Simulation summary

RPBE-D3//r²SCAN+rVV10 run on Sn(NMe2)4 adsorbed on 4H-SiC(0001), with one OH on each top Si atom, molecularly adsorbed at 1.02 per nm² (remark: not checked against measurements; an idealized termination) finished: adsorption energy (negative if bound) = -0.76 eV
r2SCAN run on non-crystalline In–Ga–Zn oxide with [In]:[Ga]:[Zn] = 2:1:2, O atom (neighbours Ga at 1.84 Å (which has 4 O), Ga at 1.90 Å (3 O), In at 2.10 Å (5 O); 2.87 Å from the defect) at an O vacancy holding one H (charge -1; as H on metal; the missing O was bonded to 2 Ga and 1 Zn; nearest metals Zn at 1.7 Å, Ga at 1.8 Å, Ga at 2.6 Å, Zn at 2.9 Å and In at 3.2 Å) (remark: such values missed their lab check; a learned potential made the glass; it may ionize in a larger cell; metals trap two of the electrons, and in HSE06 such forms are almost never as stable as charge +1; includes a lasting rearrangement of the glass) finished: quadrupole coupling C_Q of ¹⁷O = 6.30 MHz, field-gradient asymmetry η = 0.36
r²SCAN+rVV10 run on hydroxylated m-HfO₂ (1̄11) surface, terminal OH density 2.3 nm⁻² and bridging OH density 2.3 nm⁻², following replacement of 4.6 OH nm⁻² by Cl, 1.31 nm² supercell finished: highest occupied level of the slab (relative to vacuum) = -7.57 eV, lowest unoccupied level of the slab (relative to vacuum) = -3.18 eV
rev-vdW-DF2//r²SCAN+rVV10 run on clean (0001) surface of ruthenium, reaction RuCpEt(CO)2 → Ru(C5H5)Et(CO)* + CO* (RuCpEt(CO)2 = dicarbonyl(cyclopentadienyl)(ethyl)ruthenium) at a full inhibitor layer of (dimethylamino)trimethylsilane (bound by SiMe3(NMe2) → SiC5H14N* + ½ H2; 1.9 per nm²), surface cell area 1.57 nm² (remark: not checked against measurements; the inhibitors move aside, over an unknown barrier; the top may be a constrained point on the way into the layer) finished: transition-state energy (relative to the separated reactants) = 0.06 eV, shift of the transition-state energy by the inhibitor (inhibited less uninhibited surface, each at its best site) = 2.71 eV
HSE06 run on alpha-quartz SiO₂, H–vacancy defect pair (Hᵢ–V_{Si}), charge -2, spin 1/2, about C1 symmetry, nucleus: Si with 4 O at 1.60 to 1.68 Å, 3.86 Å from the atom with the most spin (remark: the isotropic part lacks core polarization) finished: isotropic ²⁹Si hyperfine coupling a = -2.11 MHz, axial ²⁹Si hyperfine coupling b (A∥ = a + 2b) = -0.58 MHz
r²SCAN+rVV10 run on initially clean Si(111)-(2×2) adatom–rest-atom surface after adsorption of 10.4 H atoms per nm², 1.53 nm² supercell (remark: a rebuilt layer, which a real surface needn't reach; from a provisional projection) finished: mean H-Si ICOHP (added H bonded to 1 Si) = -6.00 eV, mean H-Si bond order ICOBI (added H bonded to 1 Si) = 0.95
RPBE//rev-vdW-DF2 run on H adatom on Ir(111) already carrying 23.6 B atoms/nm², supercell area of 1.61 nm² (remark: the same calculation in rev-vdW-DF2 missed its lab check on clean surfaces; the search may have missed a lower arrangement of the layer) finished: formation energy (against H2(g)) = -0.64 eV
r²SCAN+rVV10 run on gaseous trimethylantimony (SbMe3), Sb atom (bonded to 3 C), isolated-molecule calculation finished: bond length Sb-C = 2.16 Å
r²SCAN+rVV10 run on freestanding (110)-oriented cubic fluorite CeO₂ (Fm-3m) film 8 cation layers thick, H₂O coverage of 1 per 42 Å² on each side (remark: not checked against measurements) finished: surface stress along the cell's 5.43 Å edge (positive if tensile) = -0.35 N/m, surface stress perpendicular to the cell's 5.43 Å edge (positive if tensile) = 2.00 N/m, magnitude of the shear surface stress along the cell's 5.43 Å edge = 0.09 N/m
PBE0-D3(BJ)//ωB97X-D3(BJ) run on gas-phase dissociative electron attachment e⁻ + InMe(SiMe3) → InMe + SiMe3⁻ (remark: not checked against measurements) finished: thermochemical threshold energy at 0 K = 0.40 eV
ωB97M-V/C-PCM//B3LYP-D4 run on aqueous reaction Si(NH₂)₃-NHSi(NH₂)₃ + F⁻ (Si–N cleavage, SiN_x cluster model), 3 additional explicit water molecules, 1 M etchant, associative mechanism (remark: this method missed its lab check) finished: Gibbs energy of the reactant complex relative to the separated reactants (25 °C) = 37.3 kJ/mol, Gibbs energy of the first transition state relative to the separated reactants (Si-F forms, 25 °C) = 76.3 kJ/mol, Gibbs energy of the first intermediate relative to the separated reactants (adduct, 25 °C) = 53.7 kJ/mol, Gibbs energy of the second transition state relative to the separated reactants (H transfer, 25 °C) = 84.3 kJ/mol, Gibbs energy of the second intermediate relative to the separated reactants (adduct, 25 °C) = 73.4 kJ/mol, Gibbs energy of the third transition state relative to the separated reactants (Si-N breaks, 25 °C) = 82.5 kJ/mol
B2GP-PLYP-D3(BJ)//ωB97X-D3(BJ) run on gas-phase dissociative ionization e⁻ + TiCpMe3 → TiMe3⁺ + Cp + 2 e⁻ (remark: not checked against measurements) finished: thermochemical threshold energy at 0 K = 10.89 eV
ωB97M-V//ωB97X-D3(BJ) run on TiH⁺ → Ti⁺ + H in the gas phase (remark: not checked against measurements) finished: dissociation energy at 0 K = 2.37 eV
transition-state theory on optB88-vdW//r²SCAN+rVV10 run on a-Si₃N₄ with 4.3 NH₂/nm² and 4.3 NH/nm², reaction [C5H7O2]* + HfCl4 → Cl* + [C5H7O2]HfCl3 at a full inhibitor layer of acetylacetone (enol) (bound by Hacac + NH2* → C5H7O2* + NH3; 3.4 per nm²), 1.16 nm² periodic slab, gas held at 10 Pa (remark: not checked against measurements; its edge-sharing tetrahedra may be unusually reactive; one patch of a glass that a learned potential made; the slab has a lower form; with estimated vibrations) finished: log10 of the rate constant of the reaction from the adsorbed state in s⁻¹ (250 °C) = -16.6
ωB97M-V/C-PCM//B3LYP-D4 run on H₃PO₄-assisted hydrolysis of the Si–N bond in the silicon nitride cluster model Si(NHSiH₃)(NH₂)₂-NH₂ in aqueous solution, 3 additional explicit water molecules, 1 M etchant, associative mechanism (remark: this method missed its lab check; in ωB97M-V/SMD it lies below a neighboring minimum, so is no barrier from that side) finished: Gibbs energy of the second transition state relative to the separated reactants (2 H transfers, 25 °C) = -11.6 kJ/mol
r²SCAN+rVV10//rev-vdW-DF2 run on reaction Ti(CH3)2Cp2* → Ti(cyclo[CCHCHCHCH])(CH3)2(Cp)* + H* on Si-terminated C54-TiSi2(111) (remark: the same calculation in rev-vdW-DF2 missed its lab check) finished: activation barrier from the adsorbed reactant = 1.10 eV, energy of the transition state relative to the gas-phase reactant = 0.39 eV